Simulation summary

Al0.67Ti0.33O1.67 glass was studied in r2SCAN with HSE06's shift (remark: a learned potential made the glass), where its calculated Eg (Tauc) equals 4.26 eV and its refractive index n at λ = 633 nm equals 1.948. Se0.66Sb0.26Sn0.08 glass was studied in DFT (r2SCAN) (remark: a learned potential made the glass), where its static dielectric constant ε0 equals 26.8.